Simulation summary

r²SCAN+rVV10 gives MgGaCl3 (R3m) a calculated least direct gap of 4.37 eV.